First-principles data

1. PO on Ru(0001): rev-vdW-DF2 net QTAIM charge on the adsorbate -0.19 e, adsorption-induced work function change at a coverage of one adsorbate per 1.02 nm² 0.73 eV, highest harmonic vibrational frequency of the adsorbate 1184 cm-1
2. H(ads) on Mo(321) predosed with C to 7.2 atoms per nm², 1.11 nm² cell: rev-vdW-DF2 (remark: the surface itself rearranges) net QTAIM charge on the adsorbate -0.40 e, adsorption-induced work function change 0.11 eV, highest harmonic vibrational frequency of the adsorbate 1364 cm-1